Calculated properties

1. anion dissociation (SiF2I2⁻ → SiFI2⁻ + F, gas phase): ωB97M-V//ωB97X-D3(BJ) (remark: not checked against measurements) dissociation energy D_0 4.60 eV
2. TS1 for HF-assisted Si–N hydrolysis of SiF3-N(SiH3)2 (Si3N4 cluster model) in water, 3 further explicit waters, etchant at 1 mol/L, associative path; at this point: Si-F forms and H transfer: B3LYP-D4/C-PCM Si–N distance to the leaving group 1.683 Å, magnitude of the imaginary wavenumber 113 cm⁻¹, forming Si–F bond distance 2.527 Å, angle of the bond being formed to the leaving-group bond 81 °
3. gaseous ZrMe: PBE0-D3(BJ) (remark: a ground state's spin is unsure) molecular dipole moment 0.96 D, ε_HOMO -4.48 eV, calculated ε_LUMO − ε_HOMO 2.81 eV, zero-point vibrational correction 84.8 kJ mol⁻¹, molar entropy under standard conditions of pressure, 298 K 270 J/(mol K), strongest IR band position (harmonic) 494 cm⁻¹
4. polar o-ZrO2 with 6.25% of the cations replaced by Tb and 1.56% of the O sites left vacant as compensation, zero pressure, one Zr30Tb2O63 SQS: PBEsol (remark: not checked against measurements) lattice parameter a 5.261 Å, unit-cell dimension along the b axis 5.075 Å, c 5.109 Å
5. an O vacancy in amorphous In-Ga-Zn oxide (In:Ga:Zn = 1:2:1), mean over sites, Fermi level at the conduction band minimum, against ½O2: HISS (remark: a learned potential made the glass; not checked against measurements) defect formation energy, q = +2 5.01 eV, defect formation energy, q = 0 4.01 eV
6. amorphous HfO2 surface with an OH density of 6.7 nm⁻², tetrakis(ethylmethylamido)hafnium adsorbed on a full inhibitor layer of aniline (bound by aniline + OH* → C6H6N* + H2O; 4.2 per nm²), cell footprint 1.19 nm², gas pressure set to 10 Pa: transition-state theory on ωB97M-V//r2SCAN+rVV10 (remark: not checked against measurements; crowded by its periodic images; one patch of a glass that a learned potential made; with estimated vibrations) log10(equilibrium coverage) of the molecularly adsorbed species at 250 °C, as a fraction of sites and with reactions neglected -8.2
7. pair of neutral Kr and In atoms in vacuum, lowest potential curve found, separated-atom asymptote set to zero: scalar-relativistic MP2 (remark: not checked against measurements) potential energy of interaction with the atoms 0.4 Å apart 5064.1 eV, potential energy of interaction with the atoms 0.45 Å apart 3564.0 eV, potential energy of interaction with the atoms 0.5 Å apart 2580.5 eV, potential energy of interaction with the atoms 0.6 Å apart 1469.5 eV, potential energy of interaction with the atoms 0.7 Å apart 890.8 eV, potential energy of interaction with the atoms 0.8 Å apart 545.9 eV
8. MoOBr4/Mo(321): RPBE//rev-vdW-DF2 (remark: the same calculation in rev-vdW-DF2 missed its lab check; some starts fell apart, so it may be short-lived) adsorption energy E_ads (negative = bound) -4.45 eV, E_f (vs. Mo(s), HBr(g), H2O(g), H2(g)) -5.40 eV
9. amorphous SiO2 surface with an OH density of 4.1 nm⁻², HfI4 adsorbed on a full inhibitor layer of butylphosphonic acid (bound by BuPO3H2 + OH* → PC4H10O3* + H2O; 3.4 per nm²), A = 1.45 nm² per cell: r2SCAN+rVV10 (remark: not checked against measurements; one patch of a glass that a learned potential made; the slab has a lower form) adsorption energy of the intact molecule, negative when bound -1.67 eV
10. amorphous Al2O3 with 7.2 OH per nm², reaction O-H* + MoOF4 → O-MoOF3* + HF at a full inhibitor layer of aniline (bound by aniline + OH* → C6H6N* + H2O; 4.5 per nm²), less one molecule per cell,, 1.11 nm² cell: HSE06-D3(BJ)//r2SCAN+rVV10 (remark: not checked against measurements; a higher saddle may lie on the way; its electronic state is in doubt; one patch of a glass that a learned potential made; the slab has a lower form) ETS − EIS, with the adsorbed state as initial state (IS) 1.63 eV
11. the gas-phase reaction SnCpCl3 → SnCpCl2 + Cl: a collision-limit estimate on r2SCAN-D4//PBE0-D3(BJ) (remark: not checked against measurements) log10 of an upper bound on the high-pressure rate constant in s⁻¹ at 200 °C -19.5, log10 of an upper bound on the high-pressure rate constant in s⁻¹ at 300 °C -13.0, log10 of an upper bound on the high-pressure rate constant in s⁻¹ at 400 °C -8.5
12. an isolated pair of neutral F and Ir atoms, lowest electronic state found, relative to the separate atoms: scalar-relativistic ωB97M-V (remark: not checked against measurements; lacks spin-orbit coupling, which matters here) potential energy of interaction with the atoms 1.4 Å apart 2.330 eV, potential energy of interaction with the atoms 1.5 Å apart -0.954 eV, potential energy of interaction with the atoms 1.6 Å apart -2.657 eV
13. Al(CH3)3/Rh(211): optB88-vdW//rev-vdW-DF2 (remark: the same calculation in rev-vdW-DF2 missed its lab check on binding energies; some starts fell apart, so it may be short-lived) Gibbs adsorption energy within the harmonic approximation at 200 °C and 10 Pa -0.83 eV, Gibbs adsorption energy within the harmonic approximation at 300 °C and 10 Pa -0.53 eV, Gibbs adsorption energy within the harmonic approximation at 400 °C and 10 Pa -0.25 eV
14. aqueous C6H22N4⁴⁺, singlet, protonated at amine N ×4; ligand, in any protonation state: triethylenetetramine: B3LYP-D4/C-PCM with no outer waters highest harmonic frequency 3484 cm⁻¹
15. the gas-phase dissociative electron attachment e⁻ + Co(CO)2(NO)(NCMe) → Co(CO)2(NCMe) + NO⁻, NCMe: acetonitrile: PBE0-D3(BJ)//ωB97X-D3(BJ) (remark: not checked against measurements) 0 K thermochemical threshold energy 1.64 eV
16. otherwise clean Si0.5Ge0.5(001)-2×1, strained to the lattice of Si (−2.0%), reaction H* + H* → H2(g) (recombinative desorption) at the two atoms of one dimer (Si-H and Ge-H), 2.36 nm² cell: r2SCAN+rVV10 (remark: one random arrangement of the alloy; other bonds change too; the reference surface relaxed to a lower form; the surface rearranged as it relaxed) TS distance between the two H atoms that become bonded 1.06 Å, R(Si-H) in the transition-state geometry, bond broken 1.62 Å, R(Ge-H) in the transition-state geometry, bond broken 2.10 Å, νi(TS), lower bound 966 cm⁻¹